First-principles data

Calculations on an ordered monolayer of the thiol C8H18S (R-SH → RS* + H*, R = octyl, H* on a surface anion) on bare monoclinic ZrO2(001) with rev-vdW-DF2 (remark: not checked against measurements; the surface may rebuild to a lower form; a small difference, which magnifies errors; at one density or more, includes a rearrangement of the surface) yield a reaction energy per added molecule (on going from 2.48 to 3.73 per nm², negative if favourable) of -2.1 eV.

Calculations on an ordered monolayer of the alcohol C18H38O (R-OH → RO* + H*, R = octadecyl, H* on a surface anion) on clean rutile SnO2 (110) surface with rev-vdW-DF2 (remark: not checked against measurements; sensitive to the slab's thickness; a small difference, which magnifies errors; at one density or more, protons moved, so the layer isn't quite the equation's product) yield a reaction energy per added molecule (on going from 3.11 to 4.66 per nm², negative if favourable) of -2.2 eV.